Calculations on CoFeO6Re (P42nm) with r2SCAN+U yield a largest atomic moment of 3.94 μB, a magnetisation of 0.00 T and a lead of parallel spins over the best other order of -35 meV per magnetic atom. Calculations on TmNiBeSi (Cmc21) with PBE yield a bulk modulus of 110 GPa. With HSE06, we obtain for AlF6LiSr (P-31c) a calculated band gap of 9.75 eV. Measurements on it find an optical gap of 10.4 eV (optical absorption edge). With r2SCAN, we obtain for B12Nb5Pd2 (Immm) a density of 7.45 g/cm³, a cohesive energy of 6.63 eV/atom and a states at Fermi level of 0.36 per eV per atom.